Compound & Symmetry & System & Functional & Surface formation energy [J m⁻²] \\
\hline
CrS & P63/mmc & (112) surface & r²SCAN & 0.62 \\